At the r2SCAN+rVV10 level, a (20-1)-oriented surface of Ta2PdSe6 (C2/m, monoclinic) (Se-terminated, with 2 Se beneath) shows a work function of 5.25 eV.
According to r2SCAN, a (001)-oriented surface of La12MgIn3 (P4/mmm, tetragonal) (terminated by 2 La, with LaIn, 2 La, LaIn, 2 La and LaIn beneath) has a work function of 3.23 eV.
According to r2SCAN, a (10-10)-oriented surface of Laves phase U2Fe3Ge (terminated by a half-occupied layer of Ge, with 2 Fe beneath) has a work function of 4.39 eV.
At the r2SCAN level, a (010)-oriented surface of YCo2RhSi2 (Imma, orthorhombic) (YRh-terminated, with Si beneath) shows a work function of 4.17 eV.